1. ZrAgIn (space group P-6m2, no. 187): DFT (r2SCAN) cell volume per atom 20.6 Å³ per atom